First-principles data

Within r2SCAN with HSE06 band edges, Nb incorporated on the Ti sublattice in Mg2Ti3O8 in #186 (in the growth environment that most promotes this defect) (remark: further charges may be stable) is found to have an E_f(q = +1, E_F = E_VBM) of -3.40 eV and an E_f(q = 0, E_F = E_VBM) of 0.18 eV.
Within r2SCAN with spin–orbit coupling, ZrFeAl in #38 is found to have a magnetocrystalline anisotropy constant of 0.25 MJ/m³ and a magnetic anisotropy ΔE of 0.075 meV per magnetic atom.
Within r2SCAN with HSE06 band edges, La incorporated on the Sr sublattice in B1 SrO (remark: further charges may be stable) is found to have an ε(+1/0) − E_v of 4.77 eV.
The 197Au Mössbauer spectrum of KAuTe in Pmma was studied in r2SCAN+rVV10, where its quadrupole splitting (QS) at the Au site equals -4.49 mm/s, its EFG tensor eigenvalue V_zz for Au equals -40.3 ×10²¹ V/m² and its quadrupole asymmetry parameter for gold equals 0.56.
Within r2SCAN+rVV10, recoil-free γ-ray resonance absorption by gold-197 in K3AuCl6 in #14 is found to have a quadrupole splitting (QS) at the Au site of -0.62 mm/s, an EFG tensor eigenvalue V_zz for Au of -5.87 ×10²¹ V/m² and a quadrupole asymmetry parameter for gold of 0.05.
Ti3PoCl7 in P3m1 was studied in HSE06 hybrid DFT, where its computed E_g equals 2.15 eV.
Ag3IrI2Cl6 in #12 was studied in r2SCAN+rVV10, where its EFG tensor eigenvalue V_zz for Ir equals 6.79 ×10²¹ V/m², its quadrupole asymmetry parameter for iridium equals 0.56, its absolute value of eQV_zz/h at the iridium nucleus equals 134 MHz and its highest ν_NQR(Ir) equals 70.4 MHz.
Sr3SiO in Pnma was studied in r2SCAN+rVV10 and r2SCAN, where its m*_pol (electron) equals 0.21 m₀ and its polaron mass for holes equals 0.28 m₀.
Within HSE06 hybrid DFT, the Gd 3d5/2 core level of Gd3GaO6 in Cmc21 is found to have an E_B referred to the valence-band maximum (VBM) of 1179.56 eV.
Within r2SCAN+rVV10, SrHgGeS4 in #40 is found to have an absolute value of eQV_zz/h at the mercury nucleus of 260 MHz and a highest ν_NQR(Hg) of 132 MHz.
Within r2SCAN with spin–orbit coupling, electron carriers in Sn3SeS3 in #11 (remark: The undoped crystal's own electrons and holes change the coefficient by 10 μV/K or more up to 10¹⁹ per cm³ at 300 K, up to 10²⁰ at 600 K and up to 10²⁰ at 900 K, and the second set's often at heavier doping and lower temperature too. Those values, of which some even have their sign reversed, hang on the overlap, and on giving electrons and holes the same relaxation time. r2SCAN can close a real gap. HSE06 gives these bands a gap of 0.20 eV) is found to have a Seebeck coefficient at 600 K and a carrier concentration of 1e+19 cm⁻³ of -9 μV/K.
CuAlOTe in #129 was studied in r2SCAN meta-GGA, where its orbital-resolved DOS at E_F for Cu 3d (eV⁻¹ per Cu atom) equals 0.098, its orbital-resolved DOS at E_F for Al 3p (eV⁻¹ per Al atom) equals 0.11, its orbital-resolved DOS at E_F for O 2p (eV⁻¹ per O atom) equals 0.027, its orbital-resolved DOS at E_F for Te 5s (eV⁻¹ per Te atom) equals 0.013 and its orbital-resolved DOS at E_F for Te 5p (eV⁻¹ per Te atom) equals 0.48.